DFT results

Compound & Symmetry & Case & Method & Calculated band gap [eV] \\
\hline
monoclinic Ga2SeS & P2/m & +1% [010] uniaxial strain & PBE0 & 2.72 \\